Calculated properties

Crystal; Case; Functional; Shortest Mn-Ir distance [Å]; Bader charge of the Mn solute [e]; Expansion normal to the boundary, relative to the clean one [Å]; Magnetic moment of the Mn solute [μB]
Mn at the Σ5 (001) twist grain boundary in fcc Ir; substituting for Ir, 1.35 solute atoms per nm²; r2SCAN; 2.76; 1.04; 0.00; 3.81